First-principles data

* CH$_{3}$O* → HCHO* + H* on the Ni/Si-terminated NiSi(010) surface (lattice parameters b < a < c): rev-vdW-DF2 (remark: not checked against measurements) reaction energy at infinite separation of the adsorbed species -0.31 eV
* AlMe3 adsorbed on fluorinated rutile SnO2(110), with 4.7 terminal F and 4.7 bridging F per nm², coverage 0.78 per nm², reacted: its Al on 2 F, rearranged, and in the adsorbate 1 Al-C bond opened and 1 C-C bond formed: r²SCAN+rVV10 (remark: not checked against measurements; electrons probably enter the slab's conduction band, so it's sensitive to the cell and method; depends on the slab's thickness; counts from the monomer, though the vapour can be largely dimers) adsorption energy with surface reaction, referenced to the gas-phase molecule (exothermic negative) -3.64 eV
* reaction of H$_{2}$SO$_{4}$ with Si(OSiH$_{3}$)$_{2}$F–OSiH$_{3}$ (model compound for SiO$_{2}$) that cleaves the Si–O linkage in aqueous solution, 3 further explicit waters, etchant at 1 mol/L, its parts already together, associative path: ωB97M-V/SMD//B3LYP-D4 (remark: this method missed its lab check; the change with temperature is unreliable) overall free-energy barrier ΔG‡ (80 °C, largest climb from the reactants or any earlier minimum) 87.3 kJ/mol, log10 of the reaction rate per bond in 1/s from the Eyring equation at 80 °C with the preassociated etchant complex at 1 M 0.0, overall free-energy barrier ΔG‡ (160 °C, largest climb from the reactants or any earlier minimum) 104.3 kJ/mol, log10 of the reaction rate per bond in 1/s from the Eyring equation at 160 °C with the preassociated etchant complex at 1 M 0.4
* gas-phase dissociative electron attachment e⁻ + GaEtCl → GaEt + Cl⁻: PBE0-D3(BJ)//ωB97X-D3(BJ) (remark: not checked against measurements) thermodynamic threshold energy at 0 K -0.40 eV